DFT results

We ran BEEF-vdW on Re3ZrS4Te4 (R3m) (remark: doubtful: it includes the strain energy of another functional's geometry) and found that its heat of formation is -0.51 eV/atom.
When Mn2STe (I-42d) is calculated with r2SCAN+rVV10 (remark: not the ground state), the heat of formation is -0.78 eV/atom.
We ran RPA@r2SCAN on Mo3S5Se (P3m1) and found that its heat of formation is -0.98 eV/atom.
We ran PET-OMat-S (machine-learned potential) on VTaCSe2 (P3m1) (remark: doubtful: it includes the strain energy of another functional's geometry) and found that its heat of formation is -0.72 eV/atom.